Calculated properties

Q: What does LDA give for a neutral Li interstitial defect in NbSi$_{4}$C$_{5}$ (P3m1) (70-atom host supercell, chemical potentials taken from the elemental phases) (remark: doubtful: it includes the strain energy of another functional's geometry)?
A: The formation enthalpy is 0.23 eV.